Compound & Space group & Theory & Remark & Mixing energy relative to MnSeF and FeSeF in the P3m1 structure [meV per atom] \\
\hline
MnFeSe2F2 & Pm, monoclinic & DFT-LDA & doubtful: it includes the strain energy of another functional's geometry & 12.57 \\